compound  space group  case  method  remark  Pd site-projected magnetic moment inside the PAW augmentation sphere, defect charge +2 [Bohr magnetons]  Pd site-projected magnetic moment inside the PAW augmentation sphere, defect charge +1 [Bohr magnetons]  Pd site-projected magnetic moment inside the PAW augmentation sphere, defect charge 0 [Bohr magnetons]  Pd site-projected magnetic moment inside the PAW augmentation sphere, defect charge -2 [Bohr magnetons]  Pd site-projected magnetic moment inside the PAW augmentation sphere, defect charge -3 [Bohr magnetons]
B-Ta2O5  #15  Pd at the Ta position  DFT-r2SCAN  the spin is unsure; this charge state isn't settled  0.31  0.18  0.10  0.63  1.36